First-principles data

MgZn₃O₄ [Pm3̄m], neutral antisite magnesium on the zinc sublattice (Mg_Zn), supercell size: 32 atoms, reference: pure elements; PBE; formation energy -2.89 eV